Computed values

| Formula | Space group | System | Method | Result |
|---|---|---|---|---|
| TlLuS2 | R-3m | -1% uniaxial strain along [0001] | MACE-MPA-0 (machine-learned potential) | volume per atom 25.3 Å3/atom |
| ordered Hf0.5Ti0.5O2 | I-4m2 | -0.8% biaxial strain in the (001) plane | PBE | calculated Eg^dir 2.590 eV |